DFT results

α-Al₂O₃ (surface orientation (0001), no adsorbates), ordered monolayer of the carboxylic acid C9H18O2 (R-COOH → RCOO* + H*, R = octyl, H* on a surface anion) / BEEF-vdW on rev-vdW-DF2 geometries (remark: not checked against measurements; a small difference, which magnifies errors) / incremental reaction energy per added molecule (2.56 → 3.41 nm⁻², negative if exothermic) -2.9 eV / incremental reaction energy per added molecule (3.41 → 5.11 nm⁻², negative if exothermic) -1.7 eV
NH₂* + O* → NH* + OH* on Si-terminated Mo₃Si(110) / rev-vdW-DF2 (remark: this method missed its lab check; a lower minimum lies just before the saddle) / activation energy relative to the separately adsorbed reactants 0.68 eV
In-Ga-Zn oxide (amorphous, 1:1:4 metal atomic ratio), In atom (with a share of the trapped electrons; neighbours O at 2.12, 2.16, 2.29 and 2.36 Å; nearest metal Zn at 2.80 Å; 4.91 Å from the defect) at an O vacancy holding one H (charge -1; as H on metal; the missing O was bonded to 4 Zn; nearest metals Zn at 1.9 Å, Zn at 2.1 Å, Zn at 2.1 Å, Zn at 2.8 Å and Zn at 3.0 Å) / r2SCAN ΔSCF (remark: not checked against measurements; a learned potential made the glass; it may ionize in a larger cell; metals trap two of the electrons, and in HSE06 such forms are almost never as stable as charge +1; without the cell's charged background, about 0.2 eV higher per unit of positive charge) / In 3d core-level binding energy shift relative to the In average in the defect-free film -0.67 eV
amorphous Ta₂O₅ with 4.7 OH/nm², reaction Mo(NMe2)4 → Mo(NMe2)3* + NMe2* (with one of the surface's OH2 pulled off it and onto the Mo in the product's settled form; Mo(NMe2)4 = tetrakis(dimethylamido)molybdenum), 1.27 nm² supercell / HSE06-D3(BJ)//r2SCAN+rVV10 (remark: not checked against measurements; one patch of a glass that a learned potential made; the slab has a lower form) / annealed-surface reaction energy, separated reactants to adsorbed products -1.58 eV
alpha-quartz SiO2 in P3221, N on O's site next to P on Si's site, charge 0, C1 symmetry, local vibrational mode: the highest of 3, shared by the defect's P and N / PBEsol at r2SCAN's lattice (remark: its lab check passed, but had no case like this) / harmonic wavenumber ν̃ 1368 cm⁻¹
HfO₂:Sr (6.25 cat%) in the monoclinic P21/c phase with compensating V_O on 3.12% of sites, Hf₃₀Sr₂O₆₂ SQS supercell, one configuration, matched to the polar phase's (001) plane at +2% biaxial strain, own lowest-energy orientation / DFT-r2SCAN (remark: not checked against measurements) / shortest axis of the pseudocubic unit cell 5.136 Å / middle pseudocubic lattice parameter 5.166 Å / maximum pseudocubic lattice parameter 5.379 Å
A-La₂O₃, Ni interstitial defect / DD-RSH-CAM (remark: a lower state may be missing; less sure for a partly filled d or f shell; r2SCAN misplaces the host's 4f levels; a charge may not be stable; the host's gap may be too wide; this method missed its lab check) / charge-state transition level (−2/−1) referenced to the VBM 6.13 eV / charge-state transition level (−2/−1) under the CBM 0.15 eV
W in Im-3m, No. 229, off-center C on the W site / DFT-r2SCAN / relaxation volume V_rel calculated with a supercell of 216 lattice sites -2.8 Å^3 / minimum interatomic distance between the defect atom and W 2.12 Å / distance of the C defect atom from the centre of its site 1.31 Å / Bader charge on the C point-defect atom -1.48 e
Cl on Se's site in free-standing monolayer WSSe (Janus 2H) / DFT-HSE06 (remark: such sites, shapes and spins missed their lab check) / total magnetic moment (spin only) in charge state +1 0.0 μ_B / shortest Cl–W bond length, charge state +1 2.44 Å / q_Bader(Cl), charge state +1 -0.57 e / total magnetic moment (spin only) in charge state 0 1 μ_B / shortest Cl–W bond length, charge state 0 2.47 Å / q_Bader(Cl), charge state 0 -0.59 e
gas-phase reaction MoO2Br2 + SiH3OSiOSiH3 → MoO2(SiBr(OSiH3)2)Br, second reactant: a molecular model of a twofold Si, which is a silylene; surface modeled: silica / r2SCAN-D4//ωB97X-D3(BJ) (remark: not checked against measurements) / 298 K enthalpy of the transition structure for elementary step 2 of 2 on the singlet PES relative to infinitely separated reactants -123.6 kJ mol⁻¹
YCl₂⁻ formation by gas-phase elimination of atomic Br from YCl₂Br⁻ / ωB97M-V//ωB97X-D3(BJ) (remark: not checked against measurements) / ΔE_diss(0 K) 4.53 eV
breaking of the Si-N bond by NH₂O⁻(aq) in SiN_x modeled as the cluster SiF₃-NHSiH₃, associative pathway, 3 additional explicit waters, etchant concentration 1 mol/L / PBE0-D3(BJ)/SMD//B3LYP-D4 (remark: this method missed its lab check; ωB97M-V's Si-N barriers are far below those from measured etch rates) / activation free energy at 25 °C (largest rise from the reactants or any earlier minimum) 43.5 kJ mol⁻¹ / log10 of the Eyring rate constant per bond (s⁻¹) at 25 °C and 1 M etchant 5.2
W solute at the Σ5 (310)[001] STGB in bcc Mo, substitutional at Mo site, 3.19 solute atoms/nm² / DFT-r2SCAN (remark: the solute's site lies off the boundary plane) / minimum W-Mo internuclear distance 2.64 Å / net Bader charge of the W solute atom -0.16 e / segregation-induced normal expansion of the grain boundary, relative to the undecorated boundary 0.01 Å
bare Ru(0001) surface, C atom (in C8H8O2Ru; bonded to 2 H and 2 C; one of 2 alike) of reacted tricarbonyl(1,3-cyclohexadiene)ruthenium (split into C8H8O2Ru (on Ru) and CO (on Ru)), coverage = 0.99/nm2 / r2SCAN on r2SCAN+rVV10 geometries (remark: other products may be lower) / C Bader charge (ground state) 0.02 e
rutile GeO₂, F–As complex (F_{O}–As_{Ge}), ground-state structure at each charge state q / DFT-r2SCAN (remark: the pair may not be bound; its two charges lie on unlike sites or axes; not checked against measurements) / charge-state transition level (0/+2) referenced to the VBM 1.79 eV / ∂(ε(+2/0) − E_VBM)/∂P 25 meV/GPa / d[E_C − ε(+2/0)]/dP 26 meV/GPa
free-standing (110) slab of monoclinic (P21/c) ZrO₂ with 10 cation layers, zero adsorbate coverage / r2SCAN+rVV10 (remark: not checked against measurements) / mean nearest-neighbor cation–anion distance in cation layer 1 from the surface (two-face average) 2.079 Å / mean nearest-neighbor cation–anion distance in cation layer 2 from the surface (two-face average) 2.137 Å / mean nearest-neighbor cation–anion distance in cation layer 3 from the surface (two-face average) 2.134 Å / mean nearest-neighbor cation–anion distance in cation layer 4 from the surface (two-face average) 2.140 Å / mean nearest-neighbor cation–anion distance in cation layer 5 from the surface (two-face average) 2.141 Å